Computed values

We ran HSE06-D3//r²SCAN+rVV10 on SiMe3(NHSiMe3) adsorbed on dried amorphous SiO2, with strained, exposed Si and 1.4 free OH per nm² (coverage 0.69 per nm², intact) (remark: the same calculation in r2SCAN+rVV10 missed its lab check; one small patch, and a learned potential made the glass; the surface is metastable, as it has a lower form) and found that its electronic adsorption energy ΔE_ads, exothermic negative is -1.86 eV. When an isolated pair of neutral Mg and Ru atoms (lowest electronic state found, head-on collision, by centre-of-mass energy) is calculated with scalar-relativistic ωB97M-V (remark: not checked against measurements), the distance of closest approach r0 at E = 1 eV is 1.910 Å, the distance of closest approach r0 at E = 3 eV is 1.754 Å, the distance of closest approach r0 at E = 10 eV is 1.505 Å, the distance of closest approach r0 at E = 30 eV is 1.249 Å, the distance of closest approach r0 at E = 100 eV is 0.979 Å and the distance of closest approach r0 at E = 300 eV is 0.731 Å. When the reaction O-H* + Mo(cht)(CO)3 → O-Mo(CO)3(cht·H)* (Mo(cht)(CO)3 = tricarbonyl(cycloheptatriene)molybdenum) on amorphous Al₂O₃ surface bearing 7.2 OH groups per nm² (lateral cell area 1.11 nm², under 10 Pa of gas) is calculated with transition-state theory on r²SCAN+rVV10 (remark: this method missed its lab check on sticking probabilities; a lower path may exist; one patch of a glass that a learned potential made; the slab has a lower form; with estimated vibrations), the log10 of the frequency factor for reaction of the adsorbed molecule in s⁻¹ at 250 °C is 12.8 and the log k (base 10, k in s⁻¹) for the surface reaction from the adsorbed state at 250 °C is 0.0. When SiBr₂CH₃* → SiBrCH₃* + Br* on the Si-terminated tetragonal MoSi₂(112) surface is calculated with harmonic transition-state theory on RPBE//rev-vdW-DF2, the log10 of the forward rate constant in s⁻¹ at 200 °C is 6.8, the log10 of the forward rate constant in s⁻¹ at 300 °C is 7.8, the log10 of the forward rate constant in s⁻¹ at 400 °C is 8.5 and the log10 of the reverse rate constant in s⁻¹ at 300 °C, per site at unit coverages is 5.9. When pseudomorphic Al on Ta(110) (1 monolayer) is calculated with r²SCAN+rVV10, the Φ is 4.37 eV, the shortest distance between the first layer and substrate Ta atoms is 2.79 Å, the Bader atomic charge averaged over the first layer is -0.03 e and the absolute value of the Hirshfeld-projected spin moment per atom, top layer is 0.00 μ_B. We ran r2SCAN on an O atom (bonded to 3 In and 1 Zn; 3.27 Å from the defect) at an O vacancy holding two H (charge +2; as one H on metal and a hydroxyl; the missing O was bonded to 1 In, 1 Ga and 1 Zn; nearest metals Zn at 1.9 Å, In at 2.1 Å, Ga at 2.7 Å, Zn at 3.4 Å and Zn at 3.4 Å) in low-density amorphous InGaZnO₄ (5.53 g/cm³) (remark: not checked against measurements; a learned potential made the glass; without the cell's charged background, about 0.2 eV higher per unit of positive charge; with the core hole its sign may differ) and found that its initial-state ΔBE(O 1s) vs. the O mean in the defect-free film is -0.10 eV and its O 1s binding energy shift without final-state effects, relative to the same atom in the absence of the defect is 0.17 eV. When a surface Cu atom (bonded to 9 Cu, and to C of the adsorbate; 0.1 Å above the adsorbate-free surface's top heavy atom; one of 3 alike) beside reacted ZnMe2 (split into CH3Zn (on Cu) and CH3 (on Cu)) on bare Cu(111) (coverage 1.14 per nm²) is calculated with PBEsol ΔSCF on r²SCAN+rVV10 geometries (remark: its lab check passed, but had no case like this; other products may be lower), the copper 2p3/2 electron binding energy below the Fermi level after calibration against a single experimental peak is 932.65 eV and the Cu 2p3/2 relative binding energy (substrate line set to zero) is -0.16 eV. When Si–O bond cleavage in SiF₃-OSi(OH)F₂ (a cluster model of SiO₂) by HF₂⁻ in aqueous solution (3 additional explicit water molecules, 1 M etchant, associative mechanism) is calculated with LC-ωPBE-D3(BJ)/SMD//B3LYP-D4 (remark: this method missed its lab check), the ΔG(separated reactants → product complex) at 25 °C is -56.6 kJ/mol. When the gas-phase ion-pair formation e⁻ + MoMeF2 → MoF2⁻ + CH3⁺ + e⁻ is calculated with B2GP-PLYP-D3(BJ)//ωB97X-D3(BJ) (remark: not checked against measurements; a ground state's spin is unsure), the thermochemical threshold at 0 K is 11.02 eV. When the CH₃CHC/Pt(111) adsorption system is calculated with rev-vdW-DF2, the net QTAIM charge on the adsorbate is -0.07 e, the work function change upon adsorption at one adsorbate per 1.29 nm² is -0.56 eV and the ω_max of the adsorbate (harmonic) is 3020 cm⁻¹. When S on N's site at the threading screw (c-type) dislocation in GaN (P63mc) (Burgers vector [0001], line along [0001], lowest core structure found, one defect per 10.4 Å of line) is calculated with dielectric-dependent r²SCAN hybrid on r²SCAN geometries (remark: the same calculation in r2SCAN missed its lab check in Si), the dislocation binding energy of the defect with charge +1, positive if attractive is 1.88 eV. When Mo substituting for one Rh atom at a depth of 1.8 Å in Rh(100) is calculated with rev-vdW-DF2 (remark: this method missed its lab check on pure metals), the Mo_Rh defect formation energy with chemical potentials from solid Mo and solid Rh is -1.27 eV and the E_seg (vs. equivalent site 3.7 Å deep, negative when this site is preferred) is -0.45 eV.